GaBe$_{2}$LiSe$_{4}$ (space group I$\bar{4}$) by DD-RSH-CAM with spin-orbit coupling → theoretical band gap 3.5 eV
GaIr$_{3}$RuGe$_{3}$ (space group R3) by r2SCAN+rVV10, with independent particles → Im(ñ) of the film at 193 nm 2.45, film refractive index at 193 nm 2.79, layer thickness d (OD = 3, λ = 193 nm) 41 nm
Ga$_{27}$Cs$_{8}$Sb$_{19}$ (space group R3), wavelength: 670, thickness: 2000, diameter: 20, bias: 3, gap: HSE06, bands: semilocal by HSE06, with r2SCAN's spin-orbit correction → theoretical band gap energy E$_{g}$ of the photodiode material 0.94 eV
Sb2TeSe2 (space group R3m), (01-18) surface by r2SCAN+rVV10 → surface energy 0.3 J m-2
V$_{2}$Ta$_{6}$LaSr$_{7}$O$_{24}$ (space group R3), (01$\bar{1}$5) surface plane by DFT-r2SCAN → surface energy 1.4 J m-2
SnPb$_{3}$ (space group P6$_{3}$/m) by PBEsol with the coupling to phonons (remark: relaxed again into space group P6_3/mmc) → Sommerfeld constant γ 11.40 mJ/(mol K²)
CrBeLuO$_{4}$ (space group Pnma) by DFT-r2SCAN → E$_{f}$ -3.1 eV/atom
PdS$_{2}$ (space group P2$_{1}$/c) by r2SCAN+rVV10 → compression modulus 52 GPa
WV$_{2}$O$_{8}$ (space group P2$_{1}$2$_{1}$2$_{1}$) by r2SCAN+U → net magnetic moment μ 0.0 μB per atom
Li5Pd4Pt (space group P-6m2) by DFT-r2SCAN → density 7.96 g/cm3, energy above the lowest-energy combination of other phases 4 meV atom⁻¹, crystal binding energy relative to isolated atoms 3.45 eV/atom, electronic DOS g(E$_{F}$) 0.29 per eV per atom
Au$_{2}$PdSiSe$_{4}$ (space group Ibam) by DFT-HSE06 → theoretical E$_{g}$^dir 1.42 eV
SrPt2As2 (space group P21/c) by DFT-HSE06 → mean atomic volume 22 Å³ per atom
Sc$_{2}$Cu$_{3}$YS$_{6}$ (space group Pnma) by DFT-r2SCAN → E$_{f}$ -1.5 eV/atom
Sn$_{4}$Cd$_{3}$BaP$_{8}$ (space group P$\bar{4}$) by r2SCAN, averaged at 300 K, over all directions → average hole effective mass 5.54 m_0
SnPt$_{2}$Zn$_{2}$O$_{8}$ (space group P4$_{3}$2$_{1}$2) by DFT-r2SCAN → density 8.19 g/cm3, energy above the lowest-energy combination of other phases 63 meV atom⁻¹, crystal binding energy relative to isolated atoms 4.28 eV/atom
SbS2 (space group C2/m) by r2SCAN+rVV10 → mean atomic volume 24 Å³ per atom
BeMoSi (space group Fdd2) by DFT-PBEsol → E$_{f}$ -0.2 eV/atom
WMgOF$_{5}$ (space group P4) by r2SCAN+U → modulus of elasticity in shear 34 GPa, E 82 GPa
Ti$_{5}$Si$_{3}$C (space group P6$_{3}$/mcm), (11$\bar{2}$1) surface plane by DFT-r2SCAN → surface energy 2.4 J m-2
AlF3 (space group Im-3), temperature: 300, grain: 1 by Boltzmann equation in r2SCAN → isotropic average of the lattice thermal conductivity tensor at 300 K (Boltzmann transport, r2SCAN meta-GGA) 15.13 W/mK, lattice thermal conductivity along the least conductive direction at 300 K (BTE, r2SCAN) 15.13 W/mK, anisotropy factor κ$_{lat}$(max)/κ$_{lat}$(min) at T = 300 K from the BTE with the r2SCAN meta-GGA 1.00, mean relative phonon linewidth at 300 K (BTE, r2SCAN) 1.24 %, proportion of κ$_{L}$ due to wave-like phonon tunnelling at 300 K (Boltzmann equation, r2SCAN) 7.51 %, r2SCAN-BTE mean phonon thermal conductivity κ$_{ph}$ at 300 K with 1 nm grains 2.81 W/mK; vs lab value: AlF3 (phase not stated): thermal conductivity = 0.31 W/(m K) (cross-plane, 0.194-0.544 um film on sapphire)
CdAg$_{2}$SiTe$_{2}$Se$_{2}$ (space group C2) by r2SCAN+rVV10 → max. AOFM for longitudinal acoustic waves 30.82 10⁻¹⁵ s³/kg, Brillouin figure (n⁷p²/ρv)_max 724.7 10⁻⁹ m² s/kg, pressure derivative of the average refractive index (dn/dP) 0.98 10⁻³ per GPa, maximum stress-optic coefficient 75.3 per TPa
α-ZrSi (space group Pnma) by DFT-r2SCAN → compression modulus 149 GPa
anatase HfO$_{2}$ by fully quasi-harmonic phonons in HSE06 (with r2SCAN's k-mesh correction) → HSE06 fully quasi-harmonic mean linear CTE at 300 K 1.9 10⁻⁶/K; vs lab value: HfO2 (monoclinic, baddeleyite type, P21/c): linear thermal expansion coefficient = 5.85 10⁻⁶/K
Al$_{3}$Au$_{2}$ (space group P$\bar{3}$m1), (0001) surface plane by r2SCAN+rVV10 → surface energy 1.1 J m-2
SiB$_{4}$O$_{8}$ (space group C2), temperature: 300 by DFT-r2SCAN → lattice contribution to the c-axis thermal conductivity at 300 K from Boltzmann transport theory at the r2SCAN level 55.51 W/mK
ZnHg$_{2}$Te$_{3}$ (space group Cmc2$_{1}$) by DFT-r2SCAN → E$_{f}$ -0.3 eV/atom
In$_{3}$Mg$_{2}$Ag$_{3}$S$_{8}$ (space group R$\bar{3}$m), (11$\bar{2}$0) surface plane by DFT-r2SCAN → surface energy 0.6 J m-2
Ta$_{4}$NaK$_{3}$O$_{12}$ (space group Im$\bar{3}$m) by DFT-r2SCAN → r2SCAN-calculated ε$_{inf}$ 4.85
SnGa$_{2}$CdP$_{4}$ (space group I$\bar{4}$2m), temperature: 300 by r2SCAN+rVV10 → lattice contribution to the c-axis thermal conductivity at 300 K from Boltzmann transport theory at the r2SCAN level 24.59 W/mK
Ca2Ti3O8 (space group C2/m) by DFT-HSE06 → mean atomic volume 12 Å³ per atom
AlBa$_{3}$O$_{4}$F (space group Pnma) by DFT-r2SCAN → density 5.56 g/cm3, energy above the lowest-energy combination of other phases 48 meV atom⁻¹, crystal binding energy relative to isolated atoms 5.68 eV/atom
Re$_{5}$TaTe$_{8}$ (space group P1) by r2SCAN+rVV10 (remark: with spin-orbit coupling) → energy above the lowest-energy combination of other phases 38 meV atom⁻¹